compound, case, theory, remark, bond-averaged F-Ru ICOHP for added F atoms with Ru coordination number 2 [eV], "mean ICOBI per F–Ru bond, added F with 2 Ru neighbours"
"F-covered Ru(10-10) at a coverage of 6.5 F atoms/nm², starting from the clean surface", 0.92 nm² cell, r2SCAN+rVV10, from a provisional projection; its electronic state is in doubt; r2SCAN+rVV10's magnetism here may be an artefact, -2.28, 0.26